Q: What does ωB97X-D3(BJ) give for the protolytic cleavage of a ligand from Sn(CH3)4 by CH3C(O)OH yielding Sn(CH3C(O)O)(CH3)3 and CH4 in the gas phase?
A: The length of the first reactant's tin–carbon bond undergoing reaction is 2.14 Å, the MBO of the reacting Sn–C bond in reactant 1 is 1.02, the Hirshfeld partial charge on the Sn atom of the first reactant is 0.52 e, the d(H–O) of the reacting bond in the second reactant is 0.97 Å and the Mayer's bond order for the reacting hydrogen-oxygen bond in the second-listed reactant is 0.95.